Computed values

With r2SCAN+D3(BJ)+SOC, we obtain for Mg4Pd3Cu in Cmmm (remark: doubtful: it includes the strain energy of another functional's geometry) an energy relative to the I4/mmm ordering of -0.070 meV/atom.
With HSE, we obtain for La4Bi3Te in P2/c, No. 13 (remark: doubtful: it includes the strain energy of another functional's geometry) an energy relative to the I4/mmm ordering of 1.479 meV/atom.
Calculations on TiNbRh6In4 in Pmmm with HSE (remark: doubtful: it includes the strain energy of another functional's geometry) yield an energy relative to the I4/mmm ordering of 3.624 meV/atom.
Calculations on InAl3As4 in P2/c, No. 13 with r²SCAN (remark: doubtful: it includes the strain energy of another functional's geometry) yield an energy relative to the I4/mmm ordering of -19.92 meV/atom.
With r2SCAN+D3(BJ), we obtain for Sc2TiN3 in Cmmm (remark: doubtful) an energy relative to the I4/mmm ordering of 4.791 meV/atom.
With HSE, we obtain for PtRhNiAl3 in Pmmm, No. 47 (remark: doubtful: it includes the strain energy of another functional's geometry) an energy relative to the I4/mmm ordering of 3.468 meV/atom.
With HSE12s, we obtain for NbW2Al in P4/mmm (P4/mmm order with 33% unlike pairs) (remark: doubtful: it includes the strain energy of another functional's geometry) an energy relative to the I4/mmm ordering of -109.2 meV/atom.
Calculations on NaAcPb2S4 in Cccm with GGA-PBEsol yield an energy relative to the I4/mmm ordering of 22.16 meV/atom.